Computed values

PBEsol (partly with r2SCAN force constants) + T-matrix and Boltzmann transport run on GaInZnO4 in R3m, Ta on the Zn site (TaZn), ordered approximant, net defect charge +3 e, 1×10²⁶ defects/m³, e-ph scattering omitted (remark: the same calculation in r2SCAN missed its lab check on dopants that give free carriers; the defect's scattering is probably a little low; the real, disordered material conducts heat much less well) finished: mean phonon-defect scattering rate (0.5 THz) = 0.073 ns⁻¹, mean phonon-defect scattering rate (1 THz) = 1.7 ns⁻¹
HSE06 (partly with r2SCAN force constants) + T-matrix and Boltzmann transport run on bixbyite In2O3 in Ia-3, Cd on the In site (CdIn), In site with C2 symmetry, charge state -1, free-carrier scattering neglected, defect concentration 1 × 10²⁰ cm⁻³ (remark: the same calculation in r2SCAN missed its lab check on dopants that give free carriers; the defect's scattering is probably a little low) finished: mean phonon-defect scattering rate (0.5 THz) = 0.0040 ns⁻¹, mean phonon-defect scattering rate (1 THz) = 0.065 ns⁻¹, mean phonon-defect scattering rate (1.5 THz) = 0.40 ns⁻¹, mean phonon-defect scattering rate (2 THz) = 1.9 ns⁻¹, mean phonon-defect scattering rate (3 THz) = 21 ns⁻¹, mean phonon-defect scattering rate (4 THz) = 23 ns⁻¹